First-principles data

Within HSE, rhombohedral cadmium titanium bromide CdTiBr6 in R-3 is found to have a theoretical band gap E_g of 2.13 eV.

trigonal barium lead telluride BaPb2Te3 in P-3m1 (+1% biaxial strain in the (0001) plane, other dimensions held) was studied in evGW0@PBEsol, where its theoretical band gap E_g equals 1.75 eV.

trigonal AlGa5B2N8 in P3m1 (at 3 GPa) was studied in HSE, where its theoretical band gap E_g equals 3.98 eV.

Within HSE, Co4In3Ni3 in P3m1 (on the lattice of Co4Pd3Ni3) is found to have a theoretical band gap E_g of 0.00 eV.

Fe2CoPd9 in P4/mmm (+2.25% shear strain between [001] and [100]) was studied in r²SCAN, where its theoretical band gap E_g equals 0.00 eV.

tetragonal Mn-Ir-Co-Al compound MnIrCoAl in P4/nmm (+0.8% uniaxial strain along [001]) was studied in HSE, where its theoretical band gap E_g equals 0.00 eV.

Within HSE06+D3(BJ), triclinic C16H10O4S10 in P-1 is found to have a theoretical band gap E_g of 1.42 eV.

Within r²SCAN, Cd5Hg2Te7 in R3m (+3% biaxial strain in the (0001) plane, other dimensions held) is found to have a theoretical band gap E_g of 0.26 eV.

Within HSE, trigonal titanium carbide Ti3C2 in P-3m1 is found to have a theoretical band gap E_g of 0.00 eV.

tetragonal Sc-Hf-Li compound Sc5HfLi4 in P4/mmm (on the lattice of Sc5HfCu4) was studied in HSE, where its theoretical band gap E_g equals 0.00 eV.

monoclinic Mn6S4SeTe in Cm was studied in HSE (remark: not the ground state), where its theoretical band gap E_g equals 1.37 eV.

Within HSE12s, YCo2B2 in I4/mmm is found to have a theoretical band gap E_g of 0.00 eV.